{"formula": "In₆PAs₂Sb₃", "sg": "Cm, No. 8", "case": "neutral Asᵢ, 24-atom supercell", "xc": "optB86b-vdW", "remark": "doubtful", "M_tot per cell [Bohr magnetons]": 0.236, "largest local spin magnetic moment μ_spin [Bohr magnetons]": 0.062}
{"formula": "FeAgI₄", "sg": "I4̄, No. 82", "case": "Se_{I}, 5% Se-doped", "xc": "HSE06", "remark": "not the ground state", "M_tot per cell [Bohr magnetons]": 24, "largest local spin magnetic moment μ_spin [Bohr magnetons]": 3.796}
{"formula": "Cs₄TeHI", "sg": "I4mm, No. 107", "case": "neutral V_{Cs} (next to 2 H), 35-atom supercell", "xc": "HSE06", "M_tot per cell [Bohr magnetons]": 1, "largest local spin magnetic moment μ_spin [Bohr magnetons]": 0.214}
{"formula": "Zn₃MgSSe₃", "sg": "Cm, No. 8", "case": "Au_{Mg}, 1 out of 4", "xc": "rev-vdW-DF2", "remark": "doubtful", "M_tot per cell [Bohr magnetons]": 0.329, "largest local spin magnetic moment μ_spin [Bohr magnetons]": 0.077}
{"formula": "Ge₂N₂O", "sg": "Cmc2₁, No. 36", "case": "Re_{Ge}, 25% Re-doped", "xc": "LDA", "remark": "doubtful: the moment doesn't fit the electron count, so bands are partly filled on this k-mesh", "M_tot per cell [Bohr magnetons]": 0.828, "largest local spin magnetic moment μ_spin [Bohr magnetons]": 0.574}
{"formula": "HfVS2Se2", "case": "neutral V vacancy in a sheet, 36-atom cell", "xc": "HSE12", "M_tot per cell [Bohr magnetons]": 3.493, "largest local spin magnetic moment μ_spin [Bohr magnetons]": 1.671}
{"formula": "In2Al5P2As5", "sg": "Cm", "case": "neutral P vacancy (next to 4 Al), 42-atom cell", "xc": "r2SCAN", "M_tot per cell [Bohr magnetons]": 1, "largest local spin magnetic moment μ_spin [Bohr magnetons]": 0.102}
{"formula": "Al₂Ga₅P₃Sb₄", "sg": "Cm, No. 8", "case": "Ge_{Ga} (site 3 of 5), 1 out of 15", "xc": "PBEsol", "remark": "doubtful", "M_tot per cell [Bohr magnetons]": 0.263, "largest local spin magnetic moment μ_spin [Bohr magnetons]": 0.030}